PaCuBO5 [C2/c] was studied in HSE06 hybrid DFT, where its computed bandgap equals 3.7 eV.